Simulation summary

FeCo2Ga2 (Pmma) by DFT (PBE) → lattice constant a 4.876 Å, lattice constant b 3.935 Å, lattice constant c 6.880 Å
SrCaRu₂O₆ (I4̄2m, #121), +1.2% (001) biaxial strain by DFT (PBE) → volume 12 Å³/atom
chalcopyrite AgAlTe₂, -1.5% strain applied along the [100] axis by DFT (LDA) → lowest optical phonon at the zone centre (negative if imaginary) 34.19 cm⁻¹
MgCdZn₂O₄ (P3m1, #156) by hybrid DFT (HSE06) → theoretical smallest direct gap 1.849 eV